First-principles data

At the r²SCAN+U+rVV10 level, orthorhombic cobalt tin oxide CoSn₂O₆ (P2₁2₁2, no. 18) shows a net magnetization of 0.00 μB/atom.
According to DFT (r2SCAN), triclinic sodium molybdenum rhenium oxide NaMoRe₂O₆ (P1̄, no. 2) has a volume per atom of 11.7 A^3/atom.
At the r²SCAN+U+rVV10 level, monoclinic chromium vanadium fluoride CrVF₈ (C2/m, no. 12) shows a mass density of 3.62 g/cc and an energy relative to competing phases of 116 meV atom⁻¹.
At the r²SCAN+rVV10 level, orthorhombic Hf₂O₃Se (Pnma, no. 62) shows a net magnetization of 0.00 μB/atom.